DFT results

| Compound | Space group | System | Theory | Isotropic component of the boron-11 hyperfine interaction [MHz] | b(¹¹B) (A∥ = a + 2b) [MHz] | e²qQ/h for ¹¹B [MHz] | Spin density integrated over the atom's Voronoi cell [electrons] |
|---|---|---|---|---|---|---|---|
| h-BN | P63/mmc | O on N's site next to O on N's site, at the measured lattice, charge -1, spin 1/2, about C1 symmetry, nucleus: B with 1 O at 1.40 Å and 2 N at 1.46 to 1.50 Å, 2.14 Å from the atom with the most spin | PBEsol on HSE06 geometries | 5.60 | 7.10 | 3.00 | 0.108 |